* ScMoO4F in C2/c, no. 15: DFT-HSE06 magnetization M 0.0 μB/atom
* ZrSnS4 in P21/m: r²SCAN+rVV10 magnetization M 0.0 μB/atom
* Ba2Sr2BeO5 in I-42m, no. 121: DFT-r2SCAN magnetization M 0.0 μB/atom
* Cu4Co5Se8 in P4/mmm, no. 123: DFT-r2SCAN (remark: the magnetic order is undecided) magnetization M 0.1 μB/atom